Calculated properties

Crystal & Symmetry & Case & Functional & Result \\
\hline
BaSrZr2O6 & P4/mmm & -2% biaxial strain in the (001) plane & r2SCAN & calculated min. direct gap 4.037 eV \\
Al4NPAs2 & Cm & +3% biaxial strain in the (001) plane & r2SCAN & distance from phosphorus to the furthest atom in its first coordination sphere 2.459 Å; ε$_{zz}$ (z normal to the (001) plane) -2.257 % \\